Computed values

Within r2SCAN+rVV10, GaCl3 adsorbed on a full inhibitor layer of (dimethylamino)trimethylsilane (bound by SiMe3(NMe2) + H* → SiC3H9* + C2H7N; 2.5 per nm²) on amorphous HfO2 surface bearing 6.7 OH groups per nm² (1.19 nm² periodic slab model) (remark: one patch of a glass that a learned potential made) is found to have a shortest distance from the molecule's Cl to the surface's Hf of 3.01 Å, a shortest distance from the molecule's Ga to the surface's O of 1.89 Å, a height of the precursor's Ga above the undisturbed layer's top heavy atom of -2.9 Å and a net Bader charge of the adsorbed molecule of -0.13 e.